SrCaMg2In4 [R-3m] by DFT (r2SCAN) -> electrons per atom (filled shells, In 5s) 1.5, band centre from the Fermi level (filled shells, In 5s) -5.31 eV, electrons per atom (filled shells, In 5p) 2.8, band centre from the Fermi level (filled shells, In 5p) -2.10 eV
Na5GdMo4O16 [I41/a] by DFT (r2SCAN) -> electrons per atom (filled shells, Gd 5d) 1.1, band centre from the valence band top (filled shells, Gd 5d) -2.74 eV, electrons per atom (filled shells, Gd 4f) 7.1, band centre from the valence band top (filled shells, Gd 4f) -1.95 eV, electrons per atom (filled shells, Mo 4d) 3.4, band centre from the valence band top (filled shells, Mo 4d) -3.55 eV
orthorhombic C18H15Br2Sb [Fdd2, no. 43] by r²SCAN+rVV10 -> electrons per atom (filled shells, Br 4p) 5.5, band centre from the valence band top (filled shells, Br 4p) -0.95 eV
orthorhombic Pb3IrO7 [Cmcm, no. 63] by DFT (r2SCAN) -> electrons per atom (filled shells, Pb 6s) 1.4, band centre from the valence band top (filled shells, Pb 6s) -6.87 eV, electrons per atom (filled shells, Pb 6p) 0.9, band centre from the valence band top (filled shells, Pb 6p) -4.32 eV, electrons per atom (filled shells, Ir 5d) 6.5, band centre from the valence band top (filled shells, Ir 5d) -3.70 eV
trigonal CaFePuO6 [P-31c, no. 163] by r²SCAN+U -> electrons per atom (filled shells, O 2p) 4.7, band centre from the valence band top (filled shells, O 2p) -2.44 eV
cubic ScAg2Ga [F-43m, no. 216] by DFT (r2SCAN) -> electrons per atom (filled shells, Sc 3d) 2.0, band centre from the Fermi level (filled shells, Sc 3d) -1.91 eV, electrons per atom (filled shells, Ag 4d) 9.8, band centre from the Fermi level (filled shells, Ag 4d) -5.12 eV, electrons per atom (filled shells, Ga 4s) 1.4, band centre from the Fermi level (filled shells, Ga 4s) -6.43 eV
La3RuIn [P63/mmc] by DFT (r2SCAN) -> electrons per atom (filled shells, In 5s) 1.3, band centre from the Fermi level (filled shells, In 5s) -5.06 eV, electrons per atom (filled shells, In 5p) 2.2, band centre from the Fermi level (filled shells, In 5p) -0.98 eV
orthorhombic La2Pd3Cu [Pmm2, no. 25] by DFT (r2SCAN) -> electrons per atom (filled shells, Cu 3d) 9.7, band centre from the Fermi level (filled shells, Cu 3d) -2.80 eV
rhombohedral Li3LaPo3 [R-3, no. 148] by r²SCAN+rVV10 -> electrons per atom (filled shells, La 5d) 1.8, band centre from the valence band top (filled shells, La 5d) -1.92 eV, electrons per atom (filled shells, La 4f) 0.2, band centre from the valence band top (filled shells, La 4f) -0.80 eV, electrons per atom (filled shells, Po 6p) 4.9, band centre from the valence band top (filled shells, Po 6p) -1.43 eV
tetragonal Na5Dy4Si4O16F [I-4, no. 82] by DFT (r2SCAN) -> electrons per atom (filled shells, F 2p) 5.6, band centre from the valence band top (filled shells, F 2p) -3.28 eV
triclinic TaSb3O8 [P1, no. 1] by DFT (r2SCAN) -> electrons per atom (filled shells, Ta 5d) 2.3, band centre from the valence band top (filled shells, Ta 5d) -4.17 eV, electrons per atom (filled shells, Sb 5s) 1.3, band centre from the valence band top (filled shells, Sb 5s) -6.41 eV, electrons per atom (filled shells, Sb 5p) 1.3, band centre from the valence band top (filled shells, Sb 5p) -4.21 eV
monoclinic Yb4Ni10Ga21 [C2/m, no. 12] by DFT (r2SCAN) -> electrons per atom (filled shells, Yb 5d) 2.4, band centre from the Fermi level (filled shells, Yb 5d) -3.71 eV, electrons per atom (filled shells, Yb 4f) 13.6, band centre from the Fermi level (filled shells, Yb 4f) -0.36 eV, electrons per atom (filled shells, Ni 3d) 8.9, band centre from the Fermi level (filled shells, Ni 3d) -2.09 eV
C13H10Cl2N2PtS [P-1] by r²SCAN+rVV10 -> electrons per atom (filled shells, N 2p) 3.1, band centre from the valence band top (filled shells, N 2p) -5.36 eV, electrons per atom (filled shells, H 1s) 0.7, band centre from the valence band top (filled shells, H 1s) -5.82 eV, electrons per atom (filled shells, Pt 5d) 8.5, band centre from the valence band top (filled shells, Pt 5d) -2.06 eV
GeICl [Pnma] by r²SCAN+rVV10 -> electrons per atom (filled shells, Ge 4s) 1.9, band centre from the valence band top (filled shells, Ge 4s) -6.04 eV, electrons per atom (filled shells, Ge 4p) 1.7, electrons per atom (filled shells, I 5p) 5.1, band centre from the valence band top (filled shells, I 5p) -1.58 eV, electrons per atom (filled shells, Cl 3p) 5.3
monoclinic CsNiPdF6 [C2, no. 5] by r²SCAN+U -> electrons per atom (filled shells, Cs 5p) 6.0, band centre from the valence band top (filled shells, Cs 5p) -6.15 eV, electrons per atom (filled shells, Ni 3d) 8.1, band centre from the valence band top (filled shells, Ni 3d) -2.60 eV, electrons per atom (filled shells, Pd 4d) 7.9, band centre from the valence band top (filled shells, Pd 4d) -3.03 eV
monoclinic Rb2Cu2MnTe4 [C2/m, no. 12] by r²SCAN+rVV10 -> electrons per atom (filled shells, Te 5s) 1.8, band centre from the Fermi level (filled shells, Te 5s) -10.91 eV, electrons per atom (filled shells, Te 5p) 4.8, band centre from the Fermi level (filled shells, Te 5p) -2.32 eV
monoclinic La6As3PS2 [C2/m, no. 12] by r²SCAN+rVV10 -> electrons per atom (filled shells, La 5d) 2.0, electrons per atom (filled shells, La 4f) 0.2, band centre from the Fermi level (filled shells, La 4f) -2.26 eV, electrons per atom (filled shells, As 4s) 1.5, band centre from the Fermi level (filled shells, As 4s) -10.38 eV, electrons per atom (filled shells, As 4p) 3.8
orthorhombic Ru5Al6 [Immm, no. 71] by DFT (r2SCAN) -> electrons per atom (filled shells, Ru 4d) 7.7, band centre from the Fermi level (filled shells, Ru 4d) -2.06 eV, electrons per atom (filled shells, Al 3p) 1.9, band centre from the Fermi level (filled shells, Al 3p) -3.52 eV
triclinic C21H14INO2S [P-1, no. 2] by r²SCAN+rVV10 -> electrons per atom (filled shells, N 2p) 3.6, band centre from the valence band top (filled shells, N 2p) -3.79 eV, electrons per atom (filled shells, S 3p) 1.6, band centre from the valence band top (filled shells, S 3p) -7.62 eV, electrons per atom (filled shells, I 5p) 4.9, band centre from the valence band top (filled shells, I 5p) -1.52 eV
cubic Eu2OsH6 [Fm-3m, no. 225] by DFT (r2SCAN) -> electrons per atom (filled shells, H 1s) 1.1, band centre from the valence band top (filled shells, H 1s) -5.65 eV
Mg7Ga2Al2 [C2/m] by DFT (r2SCAN) -> electrons per atom (filled shells, Ga 4s) 1.5, band centre from the Fermi level (filled shells, Ga 4s) -6.26 eV, electrons per atom (filled shells, Ga 4p) 3.2, band centre from the Fermi level (filled shells, Ga 4p) -3.16 eV, electrons per atom (filled shells, Al 3p) 2.8, band centre from the Fermi level (filled shells, Al 3p) -3.17 eV
C4H10Cl4MoO2 [Cc] by r²SCAN+rVV10 -> electrons per atom (filled shells, O 2p) 4.2, band centre from the valence band top (filled shells, O 2p) -5.73 eV, electrons per atom (filled shells, Cl 3p) 5.4, band centre from the valence band top (filled shells, Cl 3p) -3.01 eV
tetragonal Sr2PdAu3As4 [P-4m2, no. 115] by DFT (r2SCAN) -> electrons per atom (filled shells, Pd 4d) 9.4, band centre from the Fermi level (filled shells, Pd 4d) -2.82 eV, electrons per atom (filled shells, Au 5d) 9.6, band centre from the Fermi level (filled shells, Au 5d) -5.19 eV, electrons per atom (filled shells, As 4s) 1.8, band centre from the Fermi level (filled shells, As 4s) -11.25 eV
monoclinic KLiNbBr6 [C2/c, no. 15] by r²SCAN+rVV10 -> electrons per atom (filled shells, K 3p) 6.0, band centre from the valence band top (filled shells, K 3p) -13.63 eV, electrons per atom (filled shells, Nb 4d) 3.6, electrons per atom (filled shells, Br 4p) 5.4, band centre from the valence band top (filled shells, Br 4p) -3.15 eV